Calculated properties

We ran rev-vdW-DF2 on Na6Pd3TeS5 (Cm) and found that its formation energy per atom is -0.83 eV/atom.
We ran r²SCAN+rVV10 on the PtGe2S2(11-20) surface (R-3) and found that its electron work function is 4.98 eV.
When the Zn5(NH3)2(NO3)2(OH)8(100) surface (C2/m) is calculated with r²SCAN+rVV10, the surface energy is 0.38 J/m2.
We ran DFT-r2SCAN on half-Heusler TaCoSn (F-43m) and found that its mass density is 11.48 g/cm^3, its energy above the convex hull of competing phases is -110 meV atom⁻¹ and its crystal binding energy relative to isolated atoms is 5.56 eV/atom.
We ran r²SCAN+rVV10 on Sc2SnTe (P6_3/mmc) and found that its mass density is 5.47 g/cm^3, its crystal binding energy relative to isolated atoms is 4.65 eV/atom and its density of states at the Fermi level is 0.218 per eV per atom.
When Rb2PbO3 (Cmc2_1) (carriers: electrons) is calculated with a thermal average over PBEsol's bands (fitted to HSE06's), the n-type conductivity effective mass from HSE06 bands is 0.492 m_0.
When the Sc3MgC(100) surface (Pm-3m) is calculated with DFT (LDA), the surface energy is 1.24 J/m2.
When SrCdO2 (R-3m) is calculated with DFT-r2SCAN, the V/N is 20.1 Å3/atom.